- EuGa2Zn [Cmcm, no. 63]: DFT-PBEsol total magnetic moment per atom 1.75 μB/atom
- CoFeIr2 [Pmmn, no. 59], (001) in-plane biaxial strain of -1%: MS-B86bl total magnetic moment per atom 0.84 μB/atom